DFT results

GGA-PBE run on ordered Ga₀.₅Al₀.₅Sb₀.₇₅As₀.₂₅ (space group Fmm2) finished: mixing energy relative to GaAlSb₂ and GaAlAs₂ in the P4̄m2 structure = 14.22 meV per atom
WC run on HgS, (110) film, about 12 Å thick finished: electron affinity = 5.07 eV
r²SCAN+D3(BJ) run on Bi2Te3 (space group R-3m) finished: electron effective mass = 0.11 m0 [lab value: electron mass = 0.58 m_e (tetradymite, density-of-states)]
PET-OMat-S (machine-learned potential) run on ordered Al₀.₂₅Ga₀.₇₅N(010) slab (space group Cm), 7.9 Å thick layer finished: E_surf = 1.82 J/m²